- InGa3TeSe3 (space group P3m1), -2.4% biaxial strain in the (0001) plane: PBE+D3(BJ) electron effective mass 0.11 m_0
- HfZrO4 (space group P21/m), +2% biaxial strain in the (001) plane, other dimensions held: DFT-PBE electron effective mass 0.87 m_0
- berlinite AlPO4 (space group P3121), +1% biaxial strain in the (0001) plane: DFT-PBE electron effective mass 0.52 m_0
- HfZr3O8 (space group Pmm2), -1.6% uniaxial strain along [010]: RPBE electron effective mass 0.84 m_0
- Mg4TeSe3 (space group R3m), -1% biaxial strain in the (0001) plane: DFT-r2SCAN electron effective mass 0.21 m_0
- Ge2Si (space group I-4m2), +1% biaxial strain in the (110) plane: GLLB-SC electron effective mass 0.27 m_0
- lanthanum zirconate (space group #227), ε_[001] = +3%, uniaxial: DFT-PBE electron effective mass 0.97 m_0
- In2GaAlO6 (space group Cm): DFT-PBE electron effective mass 0.22 m_0
- Ba2TiSnO6 (space group P4/mmm), at 12 GPa: DFT (LDA) (remark: doubtful) electron effective mass 0.63 m_0
- Li3PS2Se2 (space group Fmm2), -1.5% uniaxial strain along [001]: rSCAN electron effective mass 0.62 m_0
- MgZnO2 (space group Cm): mBJ electron effective mass 0.40 m_0
- YGa<sub>2</sub>AlN<sub>4</sub> (space group #6): DFT (LDA) electron effective mass 0.19 m_0